Simulation summary

Molybdenum at an interstitial site in 4H-SiC (net spin 3 μB at charge +3 and 2 μB at charge +2) was studied in HSE06 (remark: the spin is unsure), where its mass-weighted displacement ΔQ between the charge states (+3/+2) equals 0.95 amu^½ Å and its largest displacement of an atom between the charge states (+3/+2) equals 0.07 Å.
Ga on Si's site next to a vacancy of Si in diamond cubic Si (Fd-3m) (net spin 1 μB at charge 0 and 2 μB at charge -1) was studied in HISS (remark: the spin is unsure), where its mass-weighted displacement ΔQ between the charge states (0/-1) equals 3.18 amu^½ Å and its largest displacement of an atom between the charge states (0/-1) equals 0.23 Å.